Simulation summary

NiAs-type molybdenum mononitride by PW91 → N(E) within ~0.2 eV of E$_{F}$ 0.464 states/eV per atom, Fermi-surface average of v$_{F}$ 6.972 10⁵ m/s
rhombohedral ordered ZnSe$_{0.5}$Te$_{0.5}$ [R3m], biaxially strained by +1.5% in the (0001) plane by DFT-LDA → lowest zone-center optical phonon frequency (negative if imaginary) 40.85 cm⁻¹
monoclinic PbGeBr$_{4}$ [C2/m] by PBE0@PBE → theoretical direct band gap 3.945 eV
monoclinic CSi$_{2}$O$_{6}$ [C2] by PBEsol+D3(BJ) → theoretical direct band gap 6.345 eV
trigonal BaSr$_{2}$Ti$_{3}$O$_{9}$ [P$\bar{3}$m1], biaxially strained by +0.5% in the (0001) plane by GGA-PBEsol → atomic volume 12.2 Å3/atom
rhombohedral ordered Si$_{0.5}$Ge$_{0.5}$ [R$\bar{3}$m] by GGA-PBE → atomic volume 22.0 Å3/atom
monoclinic AuAgSn$_{3}$ [C2] by WC → lowest zone-center optical phonon frequency (negative if imaginary) 10.39 cm⁻¹
tetragonal GeSc$_{2}$Se$_{2}$Te$_{2}$ [I$\bar{4}$m2], biaxially strained by -1.2% in the (001) plane by DFT-LDA → elastic strain energy 3.830 meV/atom, average in-plane normal stress (+ tensile, − compressive) -2.150 GPa
In6PAs4Sb [P3m1], +1.2% uniaxial strain along [0001] by PET-OMat-S (machine-learned potential) → elastic strain energy 1.012 meV/atom, uniaxial stress (+ tensile, − compressive) 0.914 GPa
PbSe (lead(II) selenide), ultrathin sheet, uniaxial strain ε$_{yy}$ = +0.5%, y in-plane and ⊥ shortest lattice vector by GGA-PBEsol → ionization potential (IP) 4.41 eV
LiRh3Ni2O8 [Cm] by PBE+U → atomic volume 11.0 Å3/atom
Mg2BVO6 [R3] by PET-OMat-S (machine-learned potential) → atomic volume 9.9 Å3/atom
tetragonal KLaSn$_{2}$O$_{6}$ [P4/mmm], biaxially strained by +1.6% in the (001) plane by r2SCAN meta-GGA → strain along the (001) plane normal -0.921 %
Ca2BiNbO6 [I4/m] by GGA-PBEsol → electron effective mass 0.62 m0
In$_{6}$Se$_{5}$S, ultrathin sheet, ε$_{biax}$ = +2% in plane by PBE0@PBE (remark: doubtful) → electron affinity 4.14 eV
hexagonal Li$_{2}$HgPb [P6$_{3}$/mmc] by PET-OMat-S (machine-learned potential) → lowest zone-center optical phonon frequency (negative if imaginary) -45.25 cm⁻¹
BiSb$_{3}$Te$_{6}$, ultrathin sheet by revPBE → electron affinity 4.07 eV
orthorhombic Pb$_{2}$HfTiSe$_{6}$ [Pmm2] by SevenNet-0 (machine-learned potential) (remark: without LO-TO splitting) → ω$_{max}$(Γ) 382 cm⁻¹
orthorhombic ordered Hf$_{0.5}$Ti$_{0.5}$N [Pmmn], under +2.4% shear between [010] and [001] by GGA-PBE → mean nearest-neighbor separation 2.165 Å, shortest N–X distance (X in the first shell) 2.135 Å, distance from N to its farthest first-shell neighbor 2.256 Å
HfZrTiN3 [P3m1], -0.5% biaxial strain in the (0001) plane by GGA-PBE → N(E) within ~0.2 eV of E$_{F}$ 0.339 states/eV per atom
rhombohedral RuCo$_{3}$Si$_{4}$ [R3], -1.5% [1$\bar{1}$00] uniaxial strain by SevenNet-0 (machine-learned potential) → atomic volume 11.4 Å3/atom
LuIn2Al [P4/mmm], on the lattice of LuIn2Ga by GGA-PBEsol → mean nearest-neighbor separation 3.090 Å, average distance from the Al site to its 12 nearest neighbors 3.118 Å
ScZnAlO4 [R3m] by MACE-MPA-0 (machine-learned potential) → bulk modulus B 149 GPa
rhombohedral Bi$_{3}$SbSe$_{3}$Te$_{3}$ [R3m] by PBE+D3(BJ) → atomic volume 30.2 Å3/atom
trigonal ordered GaTe$_{0.75}$Se$_{0.25}$ [P$\bar{3}$m1], ordered, space group P$\bar{3}$m1, 17% unlike pairs by PET-MAD-S 1.6+D3(BJ) (machine-learned potential) → formation energy -0.48 eV per atom
monoclinic ZrSe$_{2}$ (zirconium diselenide) [P2$_{1}$/c] by PET-OMAD-S (machine-learned potential) → Voigt–Reuss–Hill shear modulus 34.40 GPa, Young's modulus E in the Hill approximation 85.82 GPa, Poisson's ratio (Hill) 0.247, aggregate compressional wave velocity V$_{P}$ 4.082 km/s, polycrystalline transverse sound velocity 2.365 km/s, θ$_{D}$^el 277.1 K
BiAs$_{3}$Se$_{2}$Te$_{4}$, ultrathin sheet, using the BiSb$_{3}$Se$_{2}$Te$_{4}$ cell parameters by HSE06 hybrid DFT → theoretical direct band gap 1.213 eV
orthorhombic In$_{5}$N$_{4}$As [Imm2] by PET-MAD-S 1.6 (machine-learned potential) → lowest zone-center optical phonon frequency (negative if imaginary) 61.75 cm⁻¹
Zn3SSe2 [Cmcm] by GGA-PBE → theoretical direct band gap 0.487 eV
GeZrO4 [Pmn21] by GGA-PBEsol → hole effective mass (harmonic mean over directions) 1.766 m0
trigonal ReMoSSe$_{3}$ [P3m1] by rev-vdW-DF2 → atomic volume 19.4 Å3/atom
hexagonal GaN (gallium(III) nitride) [P$\bar{6}$m2] by HSE03 → theoretical band gap 2.14 eV; vs lab value: GaN (P63mc): band gap = 3.45 eV (298 K, direct)